Calculated properties

Task: estimate the transition-state theory on optB88-vdW//r2SCAN+rVV10 result for the reaction O-[C3H9Si]* + Hf(NMe2)4 → O-Hf(NMe2)3* + [C3H9Si]NMe2 (Hf(NMe2)4 = tetrakis(dimethylamido)hafnium) at a full inhibitor layer of (diethylamino)trimethylsilane (bound by SiMe3(NEt2) + H* → SiC3H9* + C4H11N; 2.5 per nm²), less one molecule per cell, on a-HfO₂ slab with 6.7 surface OH per nm² (in-plane cell area 1.19 nm², pressure of the gas 10 Pa) (remark: not checked against measurements; an unconfirmed saddle; one patch of a glass that a learned potential made; other bonds change too; with estimated vibrations).
Answer: log10 of the net rate per site in s⁻¹, ignoring competing reactions (150 °C) -11.7, log10 of the net rate per site in s⁻¹, ignoring competing reactions (250 °C) -10.8 and log10 of the net rate per site in s⁻¹, ignoring competing reactions (350 °C) -10.3

Task: estimate the r2SCAN on HSE06 geometries result for Mg on Zn's site next to a vacancy of Zn in InGaZnO4 [P2/m] (Ga and Zn ordered in rows, charge -1, spin 1/2, about C1 symmetry, nucleus: Ga with 4 O at 1.82 to 1.89 Å, 2.39 Å from the atom with the most spin) (remark: this charge is never the stable one).
Answer: quadrupole coupling eQVzz/h of ⁶⁹Ga -18.9 MHz and net spin on the atom (in its Voronoi cell) -0.005 electrons